First-principles data

Q: What does r2SCAN+rVV10 give for the band of the torsion of OH bonded to Si (one mode per cell) at the reacting site after the step O-HfBr3* + NH3 → O-HfBr2(NH2)* + HBr (earlier: HfBr4 binds at O-H and loses Br as HBr) on alpha-cristobalite SiO2 (101) surface carrying 4.9 × 10¹⁴ single silanols/cm² (lateral cell size 1.6 nm²) (remark: such values missed their lab check in r2SCAN+rVV10; the product may have lower forms)?
A: The vibrational frequency in the harmonic approximation is 875 cm⁻¹ and the harmonic freq. (deuterated, H → D) is 638 cm⁻¹.